DFT results

## ZnCu2SiSSe3 (#8)
DFT-LDA results
mean electron effective mass: 0.10 electron masses

## In2Cu (#166)
PET-MAD-S 1.6 (machine-learned potential) results
lowest optical phonon at the zone centre (negative if imaginary): 63.00 cm⁻¹

## RhIrMo2 (#139)
r²SCAN results
volume: 14.6 Å³ per atom

## AlRuHf4 (#97)
r²SCAN results
lowest optical phonon at the zone centre (negative if imaginary): -28.34 cm⁻¹

## Pt2Ta (#71), at 6 GPa
HSE results
remark: without LO-TO splitting
highest zone-center phonon frequency: 182 cm⁻¹

## GaMg2Si (#38)
DFT-LDA results
volume: 18.5 Å³ per atom

## VYS4 (#2), at 1 GPa
BEEF-vdW results
theoretical smallest direct gap: 1.433 eV

## Ru4NiCo3 (#229), with the lattice vectors of Co3NiMn4
GGA-PBEsol results
lowest optical phonon at the zone centre (negative if imaginary): -207.3 cm⁻¹

## BiHgNaBr3Cl3 (#1)
r²SCAN0 results
theoretical smallest direct gap: 5.149 eV

## LuAcO3 (#8)
r²SCAN results
remark: doubtful: the cell's symmetry or starting geometry may have kept it from a lower structure
volume: 15.6 Å³ per atom

## NbScCaBaO6 (#216)
GGA-PBEsol results
remark: doubtful
hole mass (harmonic mean over directions): 1.290 m_e

## ZnO (#156), +2.4% isotropic strain within the (0001) plane
GGA-PBEsol results
energy relative to the unstrained cell: 9.729 meV/atom
mean in-plane stress, positive in tension: 5.463 GPa

## AlGaPbSe4 (#125), with the lattice vectors of PbGaAlS4
GGA-PBEsol results
lowest optical phonon at the zone centre (negative if imaginary): 18.95 cm⁻¹

## YLi2RbCl6 (#148), shear strain of +5.4% between the [0001] and [1-100] directions
r²SCAN results
remark: without LO-TO splitting
highest zone-center phonon frequency: 320 cm⁻¹

## GaAlN2 (P-4m2), at 2.5 GPa
PET-MAD-S 1.6+D3(BJ) (machine-learned potential) results
mean lattice thermal conductivity at 300 K: 123.4 W/(m K)
lattice thermal conductivity across the c axis at 300 K: 140.4 W/(m K)
lattice thermal conductivity along the c axis at 300 K: 89.30 W/(m K)
mean lattice thermal conductivity at 300 K with a single isotope of each element: 134.4 W/(m K)

## Zn4Ag3Rh (#123)
GGA-PBEsol results
lowest optical phonon at the zone centre (negative if imaginary): 63.38 cm⁻¹

## SnTaV2 (#63), -2.25% isotropic strain within the (001) plane
GGA-PBEsol results
volume: 15.4 Å³ per atom

## Pb2ZnCdAs4 (#82)
PET-OMAD-S (machine-learned potential) results
lowest optical phonon at the zone centre (negative if imaginary): 38.27 cm⁻¹

## SrBa2As2 (#164)
HSE results
theoretical band gap: 0.95 eV

## β-TiAl2O5, -2% [001] uniaxial strain
r²SCAN results
static dielectric constant: 12.8

## RhBaO6I (#149)
r²SCAN+D3(BJ) results
lowest optical phonon at the zone centre (negative if imaginary): 95.84 cm⁻¹
mean electronic relative permittivity: 4.324
long-wavelength refractive index (mean over directions): 2.079
birefringence (extraordinary less ordinary index): -0.429

## ZnRhSc2 (#225)
GGA-PBEsol results
bulk modulus: 115 GPa

## MnSr2O3 (#71)
DFT-LDA results
net magnetic moment: 0.54 μB per atom

## GaTaSeCl4 (#5), -1% [100] uniaxial strain
r²SCAN+rVV10 results
volume: 26.1 Å³ per atom

## AuNb3Ta (#65)
BEEF-vdW results
formation energy: -0.05 eV per atom

## Cr2Se3S (#8)
rVV10 results
remark: doubtful
mean distance from S to its 3 nearest neighbours: 2.325 Å
mean distance from Se to its 3 nearest neighbours: 2.462 Å

## PtCaCN (#129), with the lattice vectors of CaNiCN
DFT-LDA results
density of states within about 0.2 eV of the Fermi level: 0.181 states/eV per atom

## SbAs3O2S4 (Cm)
rVV10 results
remark: doubtful: the cell and its end members may not have kept one structure
energy of mixing from As2OS2 and Sb2OS2 in the Cmc21 structure: 25.57 meV/atom

## TiCdSeO6 (#149)
LAK results
formation energy: -1.78 eV per atom

## CdMg2O3 (#71)
GGA-PBEsol results
static dielectric constant: 18.9

## AuPdRhZr (#47)
GGA-PBEsol results
lowest optical phonon at the zone centre (negative if imaginary): 121.1 cm⁻¹

## L12-ordered Pd3Co
EAM (force field) results
lowest optical phonon at the zone centre (negative if imaginary): 138.4 cm⁻¹